Simulation summary

Within PBE0-D3(BJ)/SMD//B3LYP-D4, H2PO4⁻ attack on a SiF3-OSiH3 cluster representing SiO2 with Si–O bond rupture in aqueous medium (explicit solvation by 3 further H2O, 1 mol dm⁻³ etchant, by an associative mechanism) (remark: this method missed its lab check) is found to have a complexation free energy at 25 °C (reactant complex minus separated reactants) of 25.8 kJ mol⁻¹, a Gibbs energy change from the separated reactants to the first intermediate (adduct) at 25 °C of -15.4 kJ mol⁻¹, a Gibbs free energy of TS2 (Si–O bond formation) relative to the separated reactants at 25 °C of 6.0 kJ mol⁻¹, a relative Gibbs energy of the adduct INT2 (25 °C, separated reactants as zero) of -11.8 kJ mol⁻¹, a G(TS3, 2 H transfers) − ΣG(isolated reactants) at 25 °C of 4.1 kJ mol⁻¹ and a ΔG(INT3, adduct) vs. separated reactants at 25 °C of 6.7 kJ mol⁻¹.

Within transition-state theory on CCSD(T)//PBE0-D3(BJ), the gas-phase reaction SiMe2Cl2 + HF → SiMe2FCl + HCl (remark: not checked against measurements; the barrier from the reactants' complex may be much higher) is found to have a decadic logarithm of the rate per molecule (s⁻¹) at T = 200 °C with 100 Pa of the co-reactant of -10.5, a decadic logarithm of the rate per molecule (s⁻¹) at T = 300 °C with 100 Pa of the co-reactant of -8.2 and a decadic logarithm of the rate per molecule (s⁻¹) at T = 400 °C with 100 Pa of the co-reactant of -6.6.

A pair made of Ge on the Si site and C on the Si site in low quartz (SiO2) (charge -1, spin 1/2, about C1 symmetry, nucleus: O with 1 C at 1.40 Å and 1 Si at 1.62 Å, 4.07 Å from the atom with the most spin) was studied in DD-PBE0 on HSE06 geometries (remark: this charge is never the stable one), where its ¹⁷O isotropic hyperfine coupling constant equals -14.6 MHz, its electron–nuclear dipolar coupling constant T for ¹⁷O (A∥ = A_iso + 2T) equals -2.81 MHz, its ¹⁷O quadrupolar coupling constant CQ equals -9.87 MHz and its spin density integrated over the atom's Voronoi cell equals 0.016 electrons.

polar orthorhombic (Pca21) Hf0.5Zr0.5O2 with Y on 6.25% of the cation sites and compensating vacancies on 1.56% of the O sites (clamped to the polar phase's (111) plane at -3% biaxial strain, in its own lowest orientation, one quasi-random Hf15Zr15Y2O63 cell) was studied in r2SCAN+rVV10, where its average Bader charge per Y atom equals 2.23 e, its average Bader charge per Hf atom equals 2.72 e, its average Bader charge per Zr atom equals 2.68 e and its average Bader charge per O atom equals -1.36 e.

Within RPBE//r2SCAN+rVV10, initially bare Cu(111), after adsorbing 13.7 S per nm² (0.66 nm² cell) (remark: a rebuilt layer, which a real surface needn't reach; r2SCAN+rVV10 missed its lab check on level shifts) is found to have a work function of 4.88 eV and a shift in work function (ΔΦ) caused by the surface modification of 0.22 eV.

Within r2SCAN+rVV10//rev-vdW-DF2, the OH adlayer on the Si-terminated C54 TiSi2(111) surface (surface cell area 1.36 nm²) (remark: not checked against measurements) is found to have an average formation energy per adsorbed species at 0.7 per square nanometre, relative to H2O and H2 in the gas phase of -0.91 eV.

N_O in a stack of (010)-oriented m-HfO2 between (001)-oriented TiN electrodes (10.0 angstrom from the electrode's outer atomic plane at interface no. 1, inside monoclinic HfO2, bonding partners 3 Hf, 9.4×10¹³ per square centimetre) was studied in LAK (remark: one site in one model), where its charge state of the defect when the electrode sets the Fermi level equals -1 e, its electrons donated by the defect to the electrode (Bader) equals -0.47 and its Bader charge of the N atom equals -1.72 e.

Within optB88-vdW//r2SCAN+rVV10, the reaction [C4H10O3P]H* + Hf(NMe2)4 → [C4H10O3P]Hf(NMe2)3* + HNMe2 (Hf(NMe2)4 = tetrakis(dimethylamido)hafnium) at a full inhibitor layer of butylphosphonic acid (bound by BuPO3H2 + OH* → PC4H10O3* + H2O; 4.5 per nm²) on hydroxylated monoclinic ZrO2(-111), with 4.5 bridging OH per nm² (1.33 nm² cell) (remark: not checked against measurements; an unconfirmed saddle; the reference layer relaxed to a lower form) is found to have an ETS relative to the separated reactants of -0.66 eV and an activation barrier relative to the adsorbed state of 0.34 eV.

An O atom (in CH3O; bonded to C, and to 3 Mo of the surface) of reacted SiMe3(OMe) (split into C3H9Si (on O) and CH3O (on Mo)) on half-monolayer (2×1) phase of O in triply coordinated sites on Mo(110) (0.89 nm⁻² coverage) was studied in RPBE ΔSCF on r2SCAN+rVV10 geometries (remark: its lab check passed, but had no case like this; other products may be lower), where its BE(O 1s) relative to the Fermi edge with single-line experimental calibration equals 532.11 eV.

Within harmonic transition-state theory on rev-vdW-DF2, hydrogenation of the surface acac ligand to Hacac* by N2H4*, leaving NH2NH*, on Rh(211) (Hacac: acetylacetone (enol), acac: acetylacetonate) (remark: this method missed its lab check on barriers) is found to have a log10 of the site-normalized backward rate constant in s⁻¹ at unit coverages, 300 °C of 8.2.

the gas-phase dissociative ionization e⁻ + AlMeEt → AlEt + CH3⁺ + 2 e⁻ was studied in CCSD(T)//ωB97X-D3(BJ) (remark: not checked against measurements), where its thermochemical threshold at 0 K equals 11.67 eV.

Within r2SCAN+rVV10, wurtzite GaN with La on 16.7% of the cation sites ((0001) film at -1% biaxial strain, one quasi-random Ga40La8N48 cell, lowest unconstrained path found for polarization reversal in 48 formula units) is found to have a VTS per cation of 25.64 Å^3, an axial ratio c/a at the transition state of 1.678 and a calculated band gap (at the transition state) of 1.60 eV.

The Mg vacancy in magnesium oxide MgO (Fm-3m) (charge -1, spin 1/2, about C4v symmetry, nucleus: O with 5 Mg at 1.99 to 2.06 Å, 3.06 Å from the atom with the most spin, mean of 4 alike) was studied in r2SCAN on HSE06 geometries (remark: HSE06, which gave the structure, may spread the hole too far; in a test radical the isotropic part was over 25% off the all-electron value), where its ¹⁷O isotropic hyperfine coupling constant equals -5.34 MHz and its electron–nuclear dipolar coupling constant T for ¹⁷O (A∥ = A_iso + 2T) equals -7.87 MHz.

Within PBEsol + defect scattering theory, Al vacancy in Al3Sc (Pm-3m) (remark: not checked against measurements) is found to have a Δρ0/c in the dilute limit of 10.9 μΩ cm per at.%.

InCl3 on an otherwise clean W(110) surface (coverage 0.88 per nm², reacted: split into In (on W) and 3 × Cl (on W), 3 In-Cl bonds opened) was studied in rev-vdW-DF2 (remark: the same calculation in r2SCAN+rVV10 missed its lab check; counts from the monomer, though the vapour can be largely dimers), where its adsorption energy of the reacted state relative to the gas-phase molecule (negative if exothermic) equals -5.69 eV.

the gas-phase dissociative ionization e⁻ + GaMe2(NiPr2) → GaMe2 + NiPr2⁺ (rearranged) + 2 e⁻ was studied in r2SCAN-D4//ωB97X-D3(BJ) (remark: not checked against measurements), where its thermochemical threshold at 0 K equals 8.35 eV.

Within r2SCAN on HSE06 geometries, Al on N's site in wurtzite AlN (P63mc) (charge +1, spin 3/2, about C3v symmetry, nucleus: Al with 4 N at 1.85 to 1.95 Å and 1 Al at 2.61 Å, 4.58 Å from the atom with the most spin, mean of 3 alike) is found to have a spin density integrated over the atom's Voronoi cell of 0.011 electrons.

the nonpolar orthorhombic Pbcn polymorph of HfO2 at cation fractions of 6.25% Gd and 6.25% Nb (σ = 0, single SQS configuration, Hf28Gd2Nb2O64) was studied in HSE06 on r2SCAN+rVV10 geometries (remark: not checked against measurements; 4f levels left out), where its calculated band gap (counting any defect levels) equals 5.15 eV.

the homogeneous gas-phase silylation step GaF3 + SiH2Cl2 → Ga(SiHCl2)F2 + HF was studied in ωB97M-V//ωB97X-D3(BJ) (remark: not checked against measurements), where its ΔH_rxn at 298 K equals 46.1 kJ mol⁻¹, its Gibbs free energy of reaction at 100 °C and 1 bar equals 48.4 kJ mol⁻¹, its Gibbs free energy of reaction at 200 °C and 1 bar equals 49.8 kJ mol⁻¹, its Gibbs free energy of reaction at 300 °C and 1 bar equals 51.1 kJ mol⁻¹ and its Gibbs free energy of reaction at 400 °C and 1 bar equals 52.5 kJ mol⁻¹.

Within HSE06, a substitutional vanadium impurity in c-Si (charge -1, spin 1, about Td symmetry, nucleus: V with 4 Si at 2.44 to 2.45 Å, part of the defect and with the most spin) (remark: transition-metal guests' couplings missed their lab check; the orbital term is left out, and may be large) is found to have a principal ⁵¹V hyperfine coupling constant of smallest magnitude of -29.7 MHz, an intermediate-magnitude principal value of the ⁵¹V hyperfine tensor of -29.7 MHz, a ⁵¹V HFC tensor eigenvalue with the largest absolute value of -29.7 MHz and a core-polarization contribution to the isotropic ⁵¹V hyperfine coupling constant of -270 MHz.

Within HSE06 ΔSCF on r2SCAN geometries, C on N's site next to Ti on Si's site in beta-Si3N4 (P63/m) (charge -1, on the N site with 3 Si at 1.73 to 1.74 Å, atom: C with 2 Si at 1.75 Å and 1 Ti at 1.86 Å, part of the defect) (remark: such values missed their lab check) is found to have a C 1s core-level shift with respect to C_Si in the 0 charge state of -9.01 eV.

near-interfacial O_i defect in an a-SiO2/a-InGaZnO4 stack (1.1 Å from interface 2 in a-InGaZnO4, bonded to 3 In for q = +2 and to 1 Ga + 2 Zn for q = -2) was studied in HSE06 (remark: one site in one model; a metastable level; the glass itself may hold the carrier; not converged with the cell's size; this method missed its lab check; includes rebonding), where its ε_vert(-1→-2) − E_VBM(a-InGaZnO4) equals 3.57 eV, its relaxation energy after the vertical transition from charge -1 to -2 equals 1.82 eV, its ε_vert(-2→-1) − E_VBM(a-InGaZnO4) equals 0.26 eV, its relaxation energy after the vertical transition from charge -2 to -1 equals 1.49 eV and its ΔQ (-1/-2) equals 21.4 amu^½ Å.

Within binary-encounter-Bethe (BEB) theory on Hartree-Fock orbitals with an ωB97M-V threshold, gaseous MnCl(CO)3 (name: tricarbonylchloromanganese) (remark: not checked against measurements; its ionization threshold is unsure; Hartree-Fock's electronic state may differ from DFT's) is found to have a total cross section for ionization by electron impact at 70 eV of 12.5 Å², a total cross section for ionization by electron impact at 100 eV of 13.0 Å², a total cross section for ionization by electron impact at 200 eV of 11.4 Å², a total cross section for ionization by electron impact at 500 eV of 7.26 Å² and a total cross section for ionization by electron impact at 1000 eV of 4.56 Å².

Within B2GP-PLYP-D3(BJ)//ωB97X-D3(BJ), the gas-phase ion-pair formation e⁻ + Hf(NMe2)(OH) → Hf(NMe2)⁺ + OH⁻ + e⁻ (remark: not checked against measurements) is found to have a thermochemical threshold at 0 K of 9.75 eV.